First-principles data

Task: estimate the LAK on r²SCAN geometries result for a Zn atom (bonded to 4 O; 3.68 Å from the defect) at interstitial H (charge -1; as H on metal; nearest metals In at 1.8 Å, In at 2.8 Å, Ga at 3.0 Å, Zn at 3.2 Å and In at 3.3 Å) in low-density a-InGaZnO4 model with ρ = 5.24 g·cm⁻³ (remark: such values missed their lab check; a learned potential made the glass; usually not the lowest form at this charge; includes a lasting rearrangement of the glass).
Answer: ⁶⁷Zn quadrupolar coupling constant C_Q -19.1 MHz

Task: estimate the rev-vdW-DF2 result for CH2CHO/Mo(110).
Answer: smallest bond length between C of the adsorbate and Mo of the surface 2.29 Å, smallest bond length between H of the adsorbate and Mo of the surface 2.15 Å, smallest bond length between O of the adsorbate and Mo of the surface 2.12 Å, r_max(C–H), adsorbate-internal bonds 1.14 Å, C–C bond length in the adsorbate 1.45 Å and r(C–O) within the adsorbate 1.39 Å

Q: What does DFT-LDA give for Al0.75Sc0.25N (wurtzite), Mg content 4.17% and Zr content 4.17% of cation sites (fully relaxed, single Al32Sc12Zr2Mg2N48 SQS)?
A: The open-circuit longitudinal sound velocity along the c axis is 8.61 km/s.

Task: estimate the PBE0-D3(BJ)//ωB97X-D3(BJ) result for the process SnCl3(NiPr2)(g) + e⁻ → SnCl2(NiPr2)(g) + Cl⁺(g) + 2e⁻ (remark: not checked against measurements).
Answer: 0 K thermochemical threshold energy 16.19 eV